Calculated properties

formula; space group; theory; remark; net magnetic moment [μB per atom]
Sr₃ZrSe₅ (strontium zirconium selenide); #63; r2SCAN; -; 0.00
FeWCl6; P-31m; r²SCAN+U+rVV10; the magnetic order is undecided; 0.00